DFT results

GGA-PBEsol gives Ti2AlN in P63/mmc, No. 194 ((0001) biaxial strain, ε = -1%) a DOS within ~0.2 eV of E_F of 0.454 states/eV per atom, an E_strained − E_unstrained of 2.922 meV atom⁻¹ and an average in-plane stress (tensile positive) of -3.615 GPa. vdW-DF2 predicts that Na3H2F in I4/mmm, No. 139 has a V/N of 13.4 A^3/atom. GGA-PBEsol gives Hf2Al in I4/mcm, No. 140 (in the unit cell of Hf2Si) a DOS within ~0.2 eV of E_F of 0.966 states/eV per atom. rVV10 predicts that CuAg7S4 in Cm has a formation enthalpy of -0.04 eV per atom. r²SCAN gives rubidium niobate in R3m, No. 160 (in the unit cell of KNbO3) a calculated minimum vertical band gap of 3.471 eV. G0W0+BSE gives SbInF6 in R-3, No. 148 (in the unit cell of SbRhF6) an E_b^exc of the direct-exciton ground state of 0.974 eV, an optical gap (lowest bright exciton) of 4.901 eV and a n_BSE(589 nm) of 1.749. LDA predicts that YScIn2N4 in P4mm, No. 99 (-3% [001] uniaxial strain, lateral dimensions fixed) has a calculated E_gap of 0.33 eV. PBEsol+SOC gives Ti3CrN4 in Pm-3m, No. 221 a calculated E_gap of 0.00 eV. HSE06 predicts that Sr3VPO8 in R3m, No. 160 (pressure: 2.5 GPa) has a (V − V_0)/V_0 of -2.662 %. HLE16 predicts that YInSe3 in R3m (remark: doubtful) has an orientationally averaged electronic relative permittivity ε_r,∞ of 6.455 and a n_∞ (orientational average) of 2.541. rVV10 predicts that ZnHg2Te3 in I212121, No. 24 (remark: doubtful: it includes the strain energy of another functional's geometry) has a formation enthalpy of -0.09 eV per atom. GGA-PBEsol predicts that VWCu2 in Cmmm (on the lattice of VWIr2) has a room-temperature resistivity of 35.2 μΩ·cm.